DFT results

crystal & space group & case & measured & method & result \\
\hline
Ag4 Al4 La3 & No. 71 & - & - & r2SCAN & calculated density 6.11 g/cm^3; energy relative to the most stable decomposition products 55 meV/atom; E_coh 3.79 eV per atom; Fermi-level density of states 0.75 per eV per atom \\
Ni4 P3 Sc1 & No. 123 & - & - & r2SCAN & calculated density 6.21 g/cm^3; energy relative to the most stable decomposition products 22 meV/atom; E_coh 4.93 eV per atom; Fermi-level density of states 0.55 per eV per atom \\
C1 Cr3 Ge1 & No. 63 & - & - & r2SCAN & calculated density 6.77 g/cm^3; energy relative to the most stable decomposition products -6 meV/atom; E_coh 4.43 eV per atom; Fermi-level density of states 0.45 per eV per atom \\
Ba1 Br2 O6 & No. 43 & - & - & r²SCAN+rVV10 & calculated density 4.12 g/cm^3; energy relative to the most stable decomposition products 116 meV/atom; E_coh 3.26 eV per atom \\
Ti7Bi & I4/mmm & - & - & r²SCAN+rVV10 & calculated density 6.24 g/cm^3; energy relative to the most stable decomposition products 34 meV/atom; E_coh 4.69 eV per atom; Fermi-level density of states 0.82 per eV per atom \\
Co2 Fe1 Mn1 & No. 123 & - & - & r2SCAN & calculated density 8.27 g/cm^3; energy relative to the most stable decomposition products 15 meV/atom; E_coh 4.54 eV per atom; Fermi-level density of states 0.32 per eV per atom \\
NaPt2Zn4 & P42/mnm & - & - & r2SCAN & calculated density 9.59 g/cm^3; energy relative to the most stable decomposition products 58 meV/atom; E_coh 3.02 eV per atom; Fermi-level density of states 0.31 per eV per atom \\
Ag2 S5 Sr2 Zr1 & No. 12 & - & - & r2SCAN & calculated density 4.73 g/cm^3; energy relative to the most stable decomposition products 13 meV/atom; E_coh 4.54 eV per atom \\
Cl8 Cs3 Mn2 & No. 166 & - & - & r²SCAN+U+rVV10 & calculated density 3.16 g/cm^3; energy relative to the most stable decomposition products 87 meV/atom; Fermi-level density of states 0.70 per eV per atom \\
1T-ZrS₂ & - & - & density = 3.82 g/cm³ (hexagonal, theoretical density) & rev-vdW-DF2 & calculated density 3.83 g/cm^3; energy relative to the most stable decomposition products -40 meV/atom \\
F1 Ga3 La5 & No. 130 & non-spin-polarized & - & r2SCAN & calculated density 6.19 g/cm^3; E_coh 4.37 eV per atom; Fermi-level density of states 0.626 per eV per atom \\
Li1 N3 Zr2 & No. 63 & - & - & r2SCAN & calculated density 4.64 g/cm^3; energy relative to the most stable decomposition products 107 meV/atom; E_coh 6.14 eV per atom \\
ordered Hf₀.₅Ti₀.₅Ge₂ & No. 38 & - & - & r2SCAN & calculated density 8.44 g/cm^3; energy relative to the most stable decomposition products 52 meV/atom; E_coh 4.86 eV per atom; Fermi-level density of states 0.27 per eV per atom \\
Sb1 Sc5 Te4 & No. 166 & - & - & r2SCAN & calculated density 5.55 g/cm^3; energy relative to the most stable decomposition products -2 meV/atom; E_coh 4.49 eV per atom; Fermi-level density of states 0.60 per eV per atom \\
B7 Bi1 F56 Sn16 & No. 8 & non-spin-polarized & - & r²SCAN+rVV10 & calculated density 4.38 g/cm^3; E_coh 4.58 eV per atom \\
Ce1 Co3 Cu2 & No. 191 & - & - & r2SCAN & calculated density 8.61 g/cm^3; energy relative to the most stable decomposition products 22 meV/atom; E_coh 4.39 eV per atom; Fermi-level density of states 0.63 per eV per atom \\
Al4 Mn3 & No. 71 & - & - & r2SCAN & calculated density 4.49 g/cm^3; energy relative to the most stable decomposition products 121 meV/atom; E_coh 3.62 eV per atom; Fermi-level density of states 0.53 per eV per atom \\
Mo1 O4 Sc1 & No. 2 & - & - & r2SCAN & calculated density 4.95 g/cm^3; E_coh 6.31 eV per atom \\
N16 Pa15 Ta1 & No. 229 & non-spin-polarized & - & r2SCAN & calculated density 13.59 g/cm^3; E_coh 7.31 eV per atom; Fermi-level density of states 0.434 per eV per atom \\
La2 O1 Se2 & No. 14 & - & - & r2SCAN & calculated density 6.05 g/cm^3; energy relative to the most stable decomposition products -4 meV/atom; E_coh 6.03 eV per atom \\
Cu3 Sb1 Se4 & No. 121 & - & density = 6 g/cm³ (298 K, pycnometric) & r2SCAN & calculated density 5.75 g/cm^3; energy relative to the most stable decomposition products -7 meV/atom; Fermi-level density of states 0.25 per eV per atom \\
HgSnAs2 & P-4m2 & - & - & r²SCAN+rVV10 & calculated density 6.94 g/cm^3; energy relative to the most stable decomposition products 40 meV/atom; E_coh 2.60 eV per atom; Fermi-level density of states 0.05 per eV per atom \\
C36 Ga11 In1 N12 Si36 & No. 8 & - & - & r2SCAN & calculated density 4.08 g/cm^3; energy relative to the most stable decomposition products 63 meV/atom; E_coh 5.94 eV per atom \\
HfCuGa & P63mc & - & - & r2SCAN & calculated density 10.72 g/cm^3; energy relative to the most stable decomposition products -38 meV/atom; E_coh 4.83 eV per atom; Fermi-level density of states 0.19 per eV per atom \\